DFT results

- monoclinic HfMoW2O10 (Cm, monoclinic): PBEsol DOS within ~0.4 eV of EF 0.250 states/eV per atom, spin polarization around the Fermi energy 5.82 %, highest spin magnetic moment among all atomic sites 0.648 Bohr magnetons